r²SCAN shifted to the HSE06 gap predicts that Cs2AcIO6 [R-3m] has a long-wavelength refractive index of 1.81, an optical dielectric constant of 3.26, a n at 589 nm of 1.83, a birefringence Δn at long wavelengths of 0.021, an optical birefringence at 589 nm of 0.023 and an Abbe coefficient of 44. r²SCAN+U shifted to the HSE06 gap predicts that CaMn$_{2}$O$_{4}$ [Fddd, No. 70] has a long-wavelength refractive index of 2.04, an optical dielectric constant of 4.16, a n at 589 nm of 2.10, a birefringence Δn at long wavelengths of 0.317, an optical birefringence at 589 nm of 0.354 and an Abbe coefficient of 25. As measured, CaMn2O4 (marokite, Pbcm) has a refractive index of 2.1 (single crystal, at 589 nm, least principal value, approximate value). r²SCAN+rVV10 shifted to the HSE06 gap gives Cs$_{2}$RbAs [P6$_{3}$/mmc, No. 194] a long-wavelength refractive index of 2.67, an optical dielectric constant of 7.14, a n at 589 nm of 2.35, a birefringence Δn at long wavelengths of 0.048, an optical birefringence at 589 nm of 0.534 and a lowest photon energy with direct absorption coefficient α$_{dir}$ ≥ 1 μm⁻¹ of 0.88 eV. r²SCAN shifted to the HSE06 gap gives Ra$_{2}$LuO$_{3}$Cl [P4/nmm, No. 129] a long-wavelength refractive index of 1.90, an optical dielectric constant of 3.60, a n at 589 nm of 1.93, a birefringence Δn at long wavelengths of 0.025, an optical birefringence at 589 nm of 0.027 and an Abbe coefficient of 44. r²SCAN+rVV10 shifted to the HSE06 gap gives BeCdSn$_{2}$As$_{4}$ [I$\bar{4}$2m, No. 121] a long-wavelength refractive index of 3.54, an optical dielectric constant of 12.6, a n at 589 nm of 4.25, a birefringence Δn at long wavelengths of 0.039, an optical birefringence at 589 nm of 0.312 and a lowest photon energy with direct absorption coefficient α$_{dir}$ ≥ 1 μm⁻¹ of 0.75 eV. r²SCAN shifted to the HSE06 gap predicts that Sr$_{2}$NF [R3m, No. 160] has a long-wavelength refractive index of 2.08, an optical dielectric constant of 4.34, a n at 589 nm of 2.23, a birefringence Δn at long wavelengths of 0.059, an optical birefringence at 589 nm of 0.108 and a lowest photon energy with direct absorption coefficient α$_{dir}$ ≥ 1 μm⁻¹ of 2.59 eV. r²SCAN+rVV10 shifted to the HSE06 gap predicts that ordered ZrSe$_{1.5}$S$_{1.5}$ [Pm, No. 6] has a long-wavelength refractive index of 2.90, an optical dielectric constant of 8.40, a n at 589 nm of 3.22, a birefringence Δn at long wavelengths of 0.315, an optical birefringence at 589 nm of 0.463 and a lowest photon energy with direct absorption coefficient α$_{dir}$ ≥ 1 μm⁻¹ of 1.77 eV. r²SCAN+rVV10 shifted to the HSE06 gap predicts that Cs$_{2}$RbAgCl$_{4}$ [Cmcm, No. 63] has a long-wavelength refractive index of 1.63, an optical dielectric constant of 2.66, a n at 589 nm of 1.65, a birefringence Δn at long wavelengths of 0.021, an optical birefringence at 589 nm of 0.025 and an Abbe coefficient of 40. r²SCAN shifted to the HSE06 gap + SOC predicts that CsBi(CO$_{3}$)$_{2}$ [C2/c, No. 15] has a long-wavelength refractive index of 1.77, an optical dielectric constant of 3.14, a n at 589 nm of 1.81, a birefringence Δn at long wavelengths of 0.097, an optical birefringence at 589 nm of 0.102 and an Abbe coefficient of 33. r²SCAN shifted to the HSE06 gap + SOC predicts that Ba$_{3}$Al$_{2}$Bi$_{4}$ [C2/c, No. 15] has a long-wavelength refractive index of 3.86, an optical dielectric constant of 14.9, a n at 589 nm of 3.76, a birefringence Δn at long wavelengths of 0.319, an optical birefringence at 589 nm of 0.246 and a lowest photon energy with direct absorption coefficient α$_{dir}$ ≥ 1 μm⁻¹ of 0.40 eV. r²SCAN shifted to the HSE06 gap + SOC predicts that Ba$_{2}$OAtF [C2/m, No. 12] has a long-wavelength refractive index of 1.93, an optical dielectric constant of 3.72, a n at 589 nm of 1.99, a birefringence Δn at long wavelengths of 0.042, an optical birefringence at 589 nm of 0.054 and an Abbe coefficient of 21. r²SCAN+U shifted to the HSE06 gap predicts that CrSnSbO$_{6}$ [P$\bar{3}$1c, No. 163] has a long-wavelength refractive index of 2.04, an optical dielectric constant of 4.15, a n at 589 nm of 2.08, a birefringence Δn at long wavelengths of 0.098, an optical birefringence at 589 nm of 0.104 and an Abbe coefficient of 31. r²SCAN+U shifted to the HSE06 gap predicts that Ba$_{2}$Fe$_{2}$O$_{5}$ [Imma, No. 74] has a long-wavelength refractive index of 2.14, an optical dielectric constant of 4.56, a n at 589 nm of 2.23, a birefringence Δn at long wavelengths of 0.024, an optical birefringence at 589 nm of 0.028 and an Abbe coefficient of 15. r²SCAN+U+rVV10 shifted to the HSE06 gap predicts that Li$_{2}$MnI$_{4}$ [I$\bar{4}$2m, No. 121] has a long-wavelength refractive index of 1.89, an optical dielectric constant of 3.58, a n at 589 nm of 1.94, a birefringence Δn at long wavelengths of 0.040, an optical birefringence at 589 nm of 0.043 and an Abbe coefficient of 24. r²SCAN shifted to the HSE06 gap predicts that langbeinite-type Cs$_{2}$Ca$_{2}$Be$_{3}$F$_{12}$ has a long-wavelength refractive index of 1.41, an optical dielectric constant of 1.98, a n at 589 nm of 1.41, an Abbe coefficient of 110, a lowest photon energy with direct absorption coefficient α$_{dir}$ ≥ 1 μm⁻¹ of 9.83 eV and a calculated absorption edge offset above E$_{g}$ of 0.40 eV. r²SCAN+U+rVV10 shifted to the HSE06 gap predicts that NaPbVCl$_{6}$ [P312, No. 149] has a long-wavelength refractive index of 1.90, an optical dielectric constant of 3.63, a n at 589 nm of 1.97, a birefringence Δn at long wavelengths of 0.002, an optical birefringence at 589 nm of 0.004 and an Abbe coefficient of 18.